Computed values

formula, symmetry, method, result
rhombohedral Sr2MgSbO6, R-3, r²SCAN, site-projected magnetic moment of O 0.16 Bohr magnetons
orthorhombic Zr3Ni6As5, Pmmn, r²SCAN, average Bader charge of Zr 1.67 e; average Bader charge of Ni -0.18 e; average Bader charge of As -0.78 e
tetragonal ZrTa2Fe3, P4/mmm, r²SCAN, d(log moment)/d(log volume) 2.10; inverse volume compressibility 180 GPa
monoclinic LiScGeS3, P21/m, HSE06, computed min. direct gap 1.92 eV; computed E_g^SOC 1.83 eV
orthorhombic Rb3CuCl5, Ibam, HSE06, computed bandgap 2.27 eV
BaAgInGe2, I-4m2, r²SCAN, ε′(633 nm) 5.0; ε_2 at 633 nm 17
monoclinic Ac2NSBr, C2/m, r2SCAN+rVV10, average Bader charge of Ac 2.02 e; average Bader charge of N -1.87 e; average Bader charge of S -1.39 e; average Bader charge of Br -0.79 e
tetragonal Zr4Ru5Sn, P4/mmm, r²SCAN, N(E_F) including spin-orbit coupling 0.19 per eV per atom
orthorhombic Ca5Al2Ge2N8, Pbcn, r²SCAN, number of electrons in occupied 2p states per N atom 4.6; barycentre of the filled part of the N 2p band referenced to the valence band edge E_v -2.28 eV
Hf4TiC5, I4/m, r²SCAN, Ti quadrupolar coupling constant C_Q (absolute value) 8.00 MHz; highest Ti NQR frequency 1.71 MHz
orthorhombic Sc2Mo3Si4, Pnma, r²SCAN, minimum Si–Si interatomic distance 2.48 Å; minimum molybdenum–silicon bond distance d_min 2.49 Å; minimum scandium–silicon bond distance d_min 2.69 Å
monoclinic UOIBr, Pc, r2SCAN+rVV10, in-plane electron mass 3.6 m_e; electron DOS mass m_de 4.4 m_e; effective density of states in the conduction band at 300 K 2.3e+20 cm^-3; splitting between the lowest CB and the next like-spin CB 0.08 eV; spin splitting between the conduction band edges 0.85 eV; m_h 15 m_e
trigonal EuGaSnH, P3m1, r²SCAN, N(E_F) including spin-orbit coupling 0.04 per eV per atom
rhombohedral MgPd6P, R-3, r²SCAN, computed bandgap 0.00 eV
Ca2IrGa6, C2/m, r²SCAN, unscreened Drude plasma frequency ħω_p 3.62 eV; smallest eigenvalue of the unscreened plasma frequency tensor 3.29 eV; lowest plasmon energy 14.14 eV; plasmonic FOM (−Re ε/Im ε) at 633 nm 0.10; solar absorptivity of the opaque material 40 %; T_vis of a 10 nm film 18 %
orthorhombic Bi2NiUO8, Cmmm, r2SCAN+U, V_zz(Bi) -15.9 ×10²¹ V/m²; EFG asymmetry parameter η at the Bi site 0.46; Bi quadrupolar coupling constant C_Q (absolute value) 162 MHz; highest Bi NQR frequency 26.6 MHz; V_zz(Ni) -7.36 ×10²¹ V/m²; EFG asymmetry parameter η at the Ni site 0.34